Crystal  Space group  Case  Functional  Result
W3MoS4Te4  Pm  neutral S vacancy (site 4 of 4), 24-atom cell  PBEsol  density of electronic states g(E) within roughly 0.4 eV on either side of the Fermi level 0.358 states/eV per atom
L10 NiFe  P4/mmm  (110) surface, 3.6 Å film  PBE  surface energy γ 2.28 J m⁻²
LaMn2Si2(101)  No. 139  3.7 Å thick film  PBE  work function φ 4.50 eV
Cd4Hg2S3Se3  No. 1  neutral point defect Va_Cd (site 4 of 4), periodic cell with 24 atoms  r²SCAN  average outward relaxation of the first-neighbor shell around the defect -0.163 Å; displacement d_max of the most displaced host atom 0.221 Å